Calculated properties

Calculations on the (0 1 0) surface plane of Ta5Pt (space group No. 65) (film 13.5 angstroms in thickness) with EAM (force field) yield a γ_surf of 2.09 J/m^2.

Calculations on the (0 1 0) surface plane of cobaltite (CoAsS) (film 11.0 angstroms in thickness) with r²SCAN yield a γ_surf of 1.40 J/m^2.

Calculations on the (11-20) surface plane of CeGa2 (space group No. 191) (film 4.2 angstroms in thickness) with r²SCAN yield a γ_surf of 1.28 J/m^2.

With PET-OMat-S (machine-learned potential), we obtain for the (0 0 1) surface plane of YCu3P2 (space group No. 12) (film 12.7 angstroms in thickness) a γ_surf of 0.86 J/m^2.

Calculations on the (101) surface of TaCu5 (space group P4/mmm) (10.5 Å film) with OFR2 (remark: doubtful: it includes the strain energy of another functional's geometry) yield a γ_surf of 2.02 J/m^2.

Measurements on W (Im-3m) find a mean surface energy of 2.8 J/m² (solid-vapor surface). With r²SCAN, we obtain for the (110) surface of W (space group Pm-3n) (11.6 Å film) a γ_surf of 3.85 J/m^2.

Calculations on the (1 1 0) surface plane of Mg3Sc4Rh (space group No. 123) (film 6.9 angstroms in thickness) with PET-OMat-S (machine-learned potential) yield a γ_surf of 1.01 J/m^2.

Calculations on the (0 1 0) surface plane of ordered Mg0.2Cd0.2Zn0.6Te (space group No. 8) (film 8.8 angstroms in thickness) with HSE yield a γ_surf of 0.26 J/m^2.